Simulation summary

HSE06 run on orthorhombic intermetallic ZnSc2In (Cmcm) finished: lowest zone-center optical phonon frequency (negative if imaginary) = 55.11 1/cm